[rMS-RPBEl] Cs₂UI₂Br₄ (space group I4/mmm, tetragonal): maximum site-projected spin moment = 2.050 Bohr magnetons
[HISS] intermetallic MgPt₂Ni (space group P4/mmm, tetragonal), V_Mg⁰ defect, calculated in a cell of 32 atoms: maximum site-projected spin moment = 1.454 Bohr magnetons
[B1WC] In2AsSb (space group Pmc21), neutral Sb vacancy, 32-atom cell: maximum site-projected spin moment = 0.073 Bohr magnetons
[HSE06] intermetallic Fe₄Ni₅, (100)-oriented film, parent-cubic {110} orientation, with a thickness of about 11 Å: maximum site-projected spin moment = 3.337 Bohr magnetons